First-principles data

Crystal & Space group & System & Functional & Remark & Result \\
\hline
Ba3Bi2S8 & P-3m1, No. 164 & - & PET-OMat-S (machine-learned potential) & - & volume per atom 31.0 Å³/atom \\
Ga4NiRuY2 & Amm2, No. 38 & - & BEEF-vdW & - & density of states within about 0.4 eV of the Fermi energy 0.615 states/eV per atom \\
AlAs3GaIn & P3m1, No. 156 & - & HSE06 hybrid DFT & - & formation energy -0.47 eV/atom \\
CSi11 & P-4m2, No. 115 & neutral interstitial C (C_{i}), 48-atom cell & vdW-DF3-opt2 & - & density of states within about 0.4 eV of the Fermi energy 0.127 states/eV per atom \\
Hf2NbO8Ta & Cmm2, No. 35 & (100)-oriented surface, 10.2 Å film & HSE06 hybrid DFT & doubtful: a label or description may not fit the structure that was computed & vacuum work function 3.92 eV \\
sodium hexachloropalladate(IV) & R-3, No. 148 & freestanding sheet, 1 layer & rVV10 & - & CBM depth below vacuum 6.23 eV \\
HBiSe2O6 & Cc & sheet, 3 layers & HSE06+D3 & - & cleaving energy 0.24 J/m² \\
Ru2SnPb3 & Fmm2 & - & r2SCAN meta-GGA & - & density ρ 12.27 g/cm3; average nearest-neighbor distance 2.844 Å; unit-cell parameter a 5.900 Å; lattice constant b 9.217 Å; c-axis lattice parameter 9.380 Å; average bond length from Sn to its 15 closest atoms 3.314 Å \\
Hf3ZrP4 & P3m1 & neutral Zr vacancy, 32-atom cell, from the pure elements & MS-B86bl & doubtful: it includes the strain energy of another functional's geometry & E_form 3.86 eV \\
Al2BiPd9 & P4/mmm, No. 123 & neutral Pd vacancy (V_{Pd}) (site 1 of 4), 48-atom cell, from the pure elements & HSE06 hybrid DFT & doubtful: it includes the strain energy of another functional's geometry & E_form 0.94 eV \\
As2BaCa & P-6m2, No. 187 & - & r²SCAN+rVV10 & doubtful: it includes the strain energy of another functional's geometry & formation energy -1.29 eV/atom \\
In2Sb4Te9 & Cm & sheet, 1 layer & rev-vdW-DF2 & - & m_h* (harmonic average over directions) 0.300 m0 \\
Cs3H4KS2Se2 & P1, No. 1 & - & r2SCAN meta-GGA & - & density ρ 2.965 g/cm3; average nearest-neighbor distance 2.003 Å; unit-cell parameter a 7.246 Å; lattice constant b 7.326 Å; c-axis lattice parameter 7.787 Å; average bond length from Cs to its 10 closest atoms 3.570 Å \\
B4Sc & P4/mbm, No. 127 & Nb-on-Sc substitution (Nb_{Sc}), 1 in 8 & OFR2 & - & density of states within about 0.4 eV of the Fermi energy 0.154 states/eV per atom \\
Co4Ni5Pt4Rh & Pm, No. 6 & - & SevenNet-l3i5 (machine-learned potential) & - & bulk modulus K 212 GPa \\
SnGe3SeTe3 & Pm & - & r2SCAN meta-GGA & - & unit-cell parameter a 7.272 Å; lattice constant b 4.190 Å; c-axis lattice parameter 7.871 Å \\
InSbTe4 & C2/m, No. 12 & (010)-oriented surface, 8.6 Å film & r2SCAN meta-GGA & doubtful: it includes the strain energy of another functional's geometry & surface energy σ 0.24 J/m² \\
NbReS4 & P-1 & sheet, 1 layer & DFT-LDA & - & density of states within about 0.2 eV of the Fermi energy 0.339 states/eV per atom \\
CuC3NH4I & P-1 & sheet, 2 layers & PBEsol+D3 & - & calculated band-gap energy 0.86 eV \\
SeTeZn2 & R3m, No. 160 & neutral Te-on-Zn antisite defect (Te_{Zn}) (next to 1 Se and 3 Te), 28-atom cell, from the pure elements & DFT-LDA & doubtful: it includes the strain energy of another functional's geometry & E_form 2.47 eV \\
Bi3S3Se & P21/m, No. 11 & - & PBEsol+D3(BJ) & doubtful: it includes the strain energy of another functional's geometry & formation energy -0.35 eV/atom \\
Hf4TiC2N3 & Immm & P substituting for C, 1 in 6 & r²SCAN+SOC & doubtful: it includes the strain energy of another functional's geometry & substitution energy 1.91 eV \\
CsS3Sn & - & (110)-oriented slab, about 7 Å thick & DFT-LDA & - & ionization potential (IP) 5.28 eV \\
Cu2NiPd & R-3m, No. 166 & (11-20)-oriented surface, 6.5 Å film & r2SCAN meta-GGA & - & density of states within about 0.2 eV of the Fermi energy 0.638 states/eV per atom; spin polarisation in the vicinity of the Fermi level -42.98 %; largest atomic spin magnetic moment 0.939 Bohr magnetons \\